PBEsol run on tetragonal Hg1 Pb4 S3 Se2 (I4mm, tetragonal) (remark: without LO-TO splitting) finished: highest zone-center phonon = 196 cm⁻¹
PBEsol run on monoclinic K2 Rb1 S6 Sc3 (Cm, monoclinic) finished: shear modulus (Hill average) = 30.60 GPa, Young's modulus (Hill average) = 76.64 GPa, Poisson's ratio (Hill average) = 0.253, longitudinal speed of sound in a polycrystal = 5.572 km/s, transverse speed of sound in a polycrystal = 3.206 km/s